Computed values

PBE0-1/3 gives MgCdZnSe2S in P21 (remark: doubtful: it includes the strain energy of another functional's geometry) a total-energy difference E − E(ordered C2) of -1.679 meV/atom.
optB86b-vdW predicts that Hf3TaSiGe in Aem2 (remark: doubtful: it includes the strain energy of another functional's geometry) has a total-energy difference E − E(ordered C2) of -2.519 meV/atom.